{"formula": "Ga5P2Sb3", "sg": "I-4m2, no. 119", "xc": "PET-MAD-S 1.6 (machine-learned potential)", "atomic volume [Å^3/atom]": 25.2}
{"formula": "Zn4SSe2Te", "sg": "Pmm2, no. 25", "xc": "HSE06", "atomic volume [Å^3/atom]": 23.7}
{"formula": "BiGaSb2S6", "sg": "R3m", "xc": "rVV10", "atomic volume [Å^3/atom]": 24.1}
{"formula": "AgPt2Zn2Ga2", "sg": "R-3m", "xc": "r²SCAN", "atomic volume [Å^3/atom]": 15.9}